Compound; Space group; Theory; Result
tungsten molybdenum sulfide (WMoS4); P-3m1, No. 164; r2SCAN+rVV10; energy separation between the two highest valence bands 0.12 eV
cerium yttrium scandium phosphide (Ce2YSc3P6); C2/m, No. 12; DFT-r2SCAN; "minimum scandium–phosphorus bond distance d_min 2.71 angstrom; minimum yttrium–phosphorus bond distance d_min 2.84 angstrom; minimum cerium–phosphorus bond distance d_min 2.87 angstrom"